At the r2SCAN meta-GGA level, Pa₈ZrS₁₇ in C2/m shows a magnetic polarization J of 0.20 T and a spin polarization of the density of states at the Fermi level of 100 %.

At the r2SCAN+U level, KPbPuCl₆ in P4₂nm shows a magnetic polarization J of 0.19 T.

According to r2SCAN+U, Cs₂MnW₃O₁₂ in R-3m has a magnetic polarization J of 0.13 T.

At the r2SCAN meta-GGA level, K₂Cu₃P₄O₁₂F₄ in P2₁/c shows a magnetic polarization J of 0.036 T.

At the r2SCAN meta-GGA level, Ti₄Mn₃Ru in Pmmm shows a magnetic polarization J of 0.27 T and a spin polarization of the density of states at the Fermi level of -69 %.

At the r2SCAN meta-GGA level, HfTiFeCo in F-43m shows a magnetic polarization J of 0.22 T and a spin polarization of the density of states at the Fermi level of 70 %.

According to r2SCAN+U, SrFeNpO₅ in C2/c has a magnetic polarization J of 0.48 T.

At the r2SCAN meta-GGA level, Fe6Ni5Ir in Cmmm shows a magnetic polarization J of 1.79 T and a spin polarization of the density of states at the Fermi level of -55 %.

At the r2SCAN+U level, Fe₂AlO₂(BO₃) in Pbam shows a magnetic polarization J of 0.55 T.

At the r2SCAN meta-GGA level, Y₄CoIr in C2/c shows a magnetic polarization J of 0.009 T and a spin polarization of the density of states at the Fermi level of -11 %.

At the r2SCAN meta-GGA level, Ag₂PuO₄ in P2/m shows a magnetic polarization J of 0.18 T.

According to r2SCAN+rVV10, Ba₃Sr₂Ir in C2/c has a magnetic polarization J of 0.009 T and a spin polarization of the density of states at the Fermi level of -10 %.